{"formula": "SrMgO2 (strontium magnesium oxide)", "sg": "P4/nmm", "xc": "AK13", "remark": "doubtful", "harmonic mean of the directional hole effective masses [mₑ]": 1.670}
{"formula": "KLiIn2Se4 (potassium lithium indium selenide)", "sg": "I-4", "xc": "r2SCAN meta-GGA", "remark": "doubtful: two programs disagree under PBEsol", "harmonic mean of the directional hole effective masses [mₑ]": 0.918}
{"formula": "HfGeO4", "sg": "I41/amd", "xc": "DFT-LDA", "harmonic mean of the directional hole effective masses [mₑ]": 2.339, "G_VRH [GPa]": 93.96, "polycrystalline Young's modulus (Hill) [GPa]": 247.9, "elastic constant C11 [GPa]": 405.7, "elastic constant C12 [GPa]": 87.78, "elastic constant C13 [GPa]": 152.3}
{"formula": "Cu2CdTiS4 (copper cadmium titanium sulfide)", "sg": "I-42m", "xc": "r2SCAN meta-GGA", "harmonic mean of the directional hole effective masses [mₑ]": 1.124}
{"formula": "Al4P2AsSb", "sg": "R3m", "xc": "r2SCAN meta-GGA", "harmonic mean of the directional hole effective masses [mₑ]": 0.285}
{"formula": "Zn2SnGePAs3", "sg": "P1", "xc": "PBEsol+D3(BJ)", "harmonic mean of the directional hole effective masses [mₑ]": 0.093}
{"formula": "MgCd2PClI2", "sg": "Pm", "xc": "DFT (PBEsol)", "remark": "doubtful", "harmonic mean of the directional hole effective masses [mₑ]": 0.416}
{"formula": "CaThIBr5", "sg": "P1", "xc": "rev-vdW-DF2", "remark": "doubtful", "harmonic mean of the directional hole effective masses [mₑ]": 3.108}
{"formula": "RbKCd2Sb2 (rubidium potassium cadmium antimonide)", "sg": "P-3m1", "xc": "r2SCAN meta-GGA", "harmonic mean of the directional hole effective masses [mₑ]": 0.075}
{"formula": "In4AlSb5", "sg": "I-4m2", "xc": "r2SCAN meta-GGA", "harmonic mean of the directional hole effective masses [mₑ]": 0.063}
{"formula": "MgCdNb2S7", "sg": "C2", "xc": "r2SCAN meta-GGA", "harmonic mean of the directional hole effective masses [mₑ]": 1.432, "maximum zone-centre phonon frequency ω_max of the modelled cell [cm⁻¹]": 444.6}
{"formula": "LiRuF6", "sg": "P312", "xc": "MS2", "remark": "doubtful", "harmonic mean of the directional hole effective masses [mₑ]": 4.845}
{"formula": "RbK2TlI4", "sg": "P2/m", "xc": "vdW-DF-cx", "remark": "doubtful", "harmonic mean of the directional hole effective masses [mₑ]": 2.012}
{"formula": "Mg2Cd2TeS3", "sg": "Cm", "xc": "HSE06 hybrid DFT", "remark": "doubtful", "harmonic mean of the directional hole effective masses [mₑ]": 0.508}
{"formula": "Ge3Si11", "sg": "R3m", "xc": "DFT-LDA", "harmonic mean of the directional hole effective masses [mₑ]": 0.188}
{"formula": "Sc2TaAsO8", "sg": "Cmmm", "xc": "r2SCAN meta-GGA", "harmonic mean of the directional hole effective masses [mₑ]": 2.131}
{"formula": "NaCaP (sodium calcium phosphide)", "sg": "P-62m", "xc": "optB88-vdW", "harmonic mean of the directional hole effective masses [mₑ]": 0.461}
{"formula": "Rb2NbSeI2Br3", "sg": "Fmm2", "xc": "r2SCAN meta-GGA", "remark": "doubtful", "harmonic mean of the directional hole effective masses [mₑ]": 1.153}
{"formula": "BaMgOS", "sg": "P6_3mc", "xc": "PBEsol+D3(BJ)", "harmonic mean of the directional hole effective masses [mₑ]": 3.256, "G_VRH [GPa]": 26.08, "polycrystalline Young's modulus (Hill) [GPa]": 68.77, "elastic constant C11 [GPa]": 98.60, "elastic constant C12 [GPa]": 52.61}
{"formula": "In2Al2SbAs3", "sg": "P-4m2", "xc": "r2SCAN meta-GGA", "harmonic mean of the directional hole effective masses [mₑ]": 0.153}
{"formula": "La2ScAlO6 (lanthanum scandium aluminum oxide)", "sg": "P-6m2", "xc": "TASK", "harmonic mean of the directional hole effective masses [mₑ]": 1.556}
{"formula": "CdGa4P4Se", "sg": "R3m", "xc": "DFT (PBEsol)", "harmonic mean of the directional hole effective masses [mₑ]": 0.220}
{"formula": "As2Sb2SeSTe4", "sg": "P2/m", "xc": "MGGAC", "harmonic mean of the directional hole effective masses [mₑ]": 0.180}
{"formula": "BaRaCaSeO6", "sg": "F-43m", "xc": "r2SCAN meta-GGA", "remark": "doubtful", "harmonic mean of the directional hole effective masses [mₑ]": 1.970}
{"formula": "Pb3ZnSe3Te", "sg": "R3m", "xc": "r2SCAN meta-GGA", "harmonic mean of the directional hole effective masses [mₑ]": 0.653}
{"formula": "Be4Br6ICl", "sg": "P1", "xc": "r2SCAN+D3(BJ)", "remark": "doubtful", "harmonic mean of the directional hole effective masses [mₑ]": 1.802}
{"formula": "Li6SbAs", "sg": "P4/nmm", "case": "2:2 superlattice", "xc": "rMS-RPBEl", "harmonic mean of the directional hole effective masses [mₑ]": 0.328}
{"formula": "KNa2P (potassium sodium phosphide)", "sg": "Pmmn", "xc": "rMS-RPBEl", "remark": "doubtful", "harmonic mean of the directional hole effective masses [mₑ]": 0.468}
{"formula": "RbCdP (rubidium cadmium phosphide)", "sg": "P6_3/mmc", "xc": "GAM", "harmonic mean of the directional hole effective masses [mₑ]": 0.097, "G_VRH [GPa]": 17.68, "polycrystalline Young's modulus (Hill) [GPa]": 43.29, "elastic constant C11 [GPa]": 74.59, "elastic constant C12 [GPa]": 24.27}
{"formula": "Cu2HfBr6", "sg": "R-3", "xc": "DFT (PBEsol)", "remark": "doubtful", "harmonic mean of the directional hole effective masses [mₑ]": 1.008}
{"formula": "Na2AgCuTe2 (sodium silver copper telluride)", "sg": "P-6m2", "xc": "DFT (PBEsol)", "remark": "doubtful: the gap is so narrow that the bands may be inverted", "harmonic mean of the directional hole effective masses [mₑ]": 0.089}
{"formula": "HfZrN2O", "sg": "I4mm", "xc": "BEEF-vdW", "remark": "doubtful", "harmonic mean of the directional hole effective masses [mₑ]": 0.616}